Simulation summary

When Sr3Ti2SnO9 (P-3m1, No. 164) is calculated with CAM-B3LYP, the computed minimum direct energy gap is 7.455 eV. We ran DFT-HSE06 on CsKSn2O3 (C2) and found that its computed minimum direct energy gap is 2.162 eV, its hole conductivity effective mass (directional harmonic mean) is 0.342 m_0, its GH is 13.02 GPa, its Young's modulus E in the Hill approximation is 31.88 GPa, its Poisson's ratio (Hill) is 0.225 and its vL (polycrystal) is 2.870 km s⁻¹.